Computed values

| Compound | Space group | Theory | Remark | Formation energy [eV atom⁻¹] |
|---|---|---|---|---|
| cubic InLiPd₂ | Fm-3m | SevenNet-l3i5 (machine-learned potential) | - | -0.6 |
| CuSiAsS | R3m | MACE-MPA-0+D3(BJ) (machine-learned potential) | - | -0.3 |
| monoclinic ordered SnS₁.₅Se₀.₅ | C2/m | rev-vdW-DF2 | - | -0.5 |
| CuNbS3 | P21/m | r2SCAN+rVV10 | doubtful: it includes the strain energy of another functional's geometry | -0.8 |
| KScTe2 | R-3m | PET-OMat-S (machine-learned potential) | - | -1.3 |
| hexagonal Ni₂SbSn | P-6m2 | DFT-PBEsol | - | -0.3 |
| rhombohedral K₃P₂PbRb | R3m | PET-MAD-S 1.6 (machine-learned potential) | - | -0.2 |
| rhombohedral Cl₆CuNi | R-3 | r2SCAN-L | doubtful: it includes the strain energy of another functional's geometry | -0.5 |
| monoclinic Co₂S₂SeSn | C2/m | DFT-PBEsol | - | -0.4 |
| VZnGa2 | I-4m2 | vdW-DF3-opt2 | - | -0.1 |
| Ru3Pt2Ni | P3m1 | DFT (r2SCAN) | - | 0.1 |
| tetragonal Ba₂FO₃Tl | P4/nmm | SevenNet-l3i5 (machine-learned potential) | - | -2.2 |